At the ensemble Monte Carlo (on r2SCAN's valleys corrected by HSE06) level, chalcopyrite MgSiP2 in I-42d (bands: hse06, direction: fastest, kelvin: 300, field: 100, length: 50) shows a Monte Carlo electron mobility along the field of 520 cm²/Vs.